Computed values

CaMg2Al2Se6 (space group P1) | r2SCAN (remark: doubtful: the cell and its end members may not have kept one structure) | energy of mixing ΔE_mix (reference states: Mg3Al2Se6 and Ca3Al2Se6, both in space group R3): 18.57 meV/atom